Q: What does r2SCAN give for Sc2SeO6 [P321] (T/K = 300)?
A: The frequency at 50% cumulative lattice thermal conductivity is 69 1/cm and the frequency at 90% cumulative lattice thermal conductivity is 156 1/cm.

Q: What does r²SCAN+rVV10 give for Bi2In2Te5 [P-3m1] (T/K = 300)?
A: The frequency at 50% cumulative lattice thermal conductivity is 34 1/cm and the frequency at 90% cumulative lattice thermal conductivity is 88 1/cm.

Q: What does r²SCAN+rVV10 give for zinc-blende InSb [F-43m] (at 600 K)?
A: The frequency at 50% cumulative lattice thermal conductivity is 30 1/cm and the frequency at 90% cumulative lattice thermal conductivity is 68 1/cm.

Task: estimate the r2SCAN result for NaBOB (NaBC4O8) [Cmcm] (T/K = 300).
Answer: frequency at 50% cumulative lattice thermal conductivity 51 1/cm and frequency at 90% cumulative lattice thermal conductivity 119 1/cm